Calculated properties

* AuAg2In2 [I4mm]: DFT (PBEsol) (remark: doubtful: the k-mesh, or the interpolation on it, may be too coarse) mean density of states in a window of roughly ±0.2 eV centred on EF 0.263 states/eV per atom
* Ti2PdNiSi4 [Pm], -3.6% [010] uniaxial strain: r²SCAN+rVV10 mean density of states in a window of roughly ±0.2 eV centred on EF 0.381 states/eV per atom, strain-induced change in total energy 4.759 meV/atom, uniaxial stress (+ tensile, − compressive) -1.644 GPa
* NiPt6In [P4/mmm], -1% biaxial strain in the (100) plane: DFT (PBEsol) mean density of states in a window of roughly ±0.2 eV centred on EF 1.210 states/eV per atom, strain-induced change in total energy 2.254 meV/atom, direction-averaged in-plane stress σip (positive for tension) -2.553 GPa
* EuMg2La [Fm-3m]: hybrid DFT (HSE06) mean density of states in a window of roughly ±0.2 eV centred on EF 0.681 states/eV per atom, spin polarisation of the electronic states near the Fermi level 8.38 %, max. atomic spin moment ms 6.754 μ_B
* Ca6Mg2CN [P4/mmm], at p = 0.5 GPa: DFT (r2SCAN) mean density of states in a window of roughly ±0.2 eV centred on EF 0.827 states/eV per atom
* Hf2SnSe3Te3 [P3m1]: HSE12s (remark: doubtful: the average over energy may be far from the value at the Fermi level itself, and can even change the other way) mean density of states in a window of roughly ±0.2 eV centred on EF 0.115 states/eV per atom
* LiMgAl4 [F-43m]: DFT (PBEsol) (remark: doubtful) mean density of states in a window of roughly ±0.2 eV centred on EF 0.567 states/eV per atom
* GeSiC3 [R3m]: rev-vdW-DF2 mean density of states in a window of roughly ±0.2 eV centred on EF 0.127 states/eV per atom
* SnIrSSe3 [Pm]: DFT (r2SCAN) mean density of states in a window of roughly ±0.2 eV centred on EF 0.428 states/eV per atom
* HfV3Pb2C2 [P3m1]: DFT (PBEsol) mean density of states in a window of roughly ±0.2 eV centred on EF 0.613 states/eV per atom
* L12 TiCo3 [Pm-3m], -1.5% uniaxial strain along [111]: TASK (remark: doubtful) mean density of states in a window of roughly ±0.2 eV centred on EF 0.773 states/eV per atom, mean magnitude of the group velocity on the Fermi surface 2.999 10⁵ m/s, spin polarisation of the electronic states near the Fermi level -91.12 %, max. atomic spin moment ms 1.259 μ_B
* Ba2Sr2Zn [I4/mmm], +2.25% [100] uniaxial strain: OFR2 mean density of states in a window of roughly ±0.2 eV centred on EF 1.245 states/eV per atom
* Sc3S4 [Cmmm]: r²SCAN-L mean density of states in a window of roughly ±0.2 eV centred on EF 0.283 states/eV per atom
* MnNi6 [C2/m], in the unit cell of MnFe6: DFT (r2SCAN) mean density of states in a window of roughly ±0.2 eV centred on EF 0.902 states/eV per atom, spin polarisation of the electronic states near the Fermi level -66.25 %, max. atomic spin moment ms 3.339 μ_B
* Hf2RuGe [P21/m]: HISS mean density of states in a window of roughly ±0.2 eV centred on EF 0.120 states/eV per atom
* Nb2Ge [I4/mmm]: TPSS mean density of states in a window of roughly ±0.2 eV centred on EF 0.572 states/eV per atom, mean magnitude of the group velocity on the Fermi surface 4.500 10⁵ m/s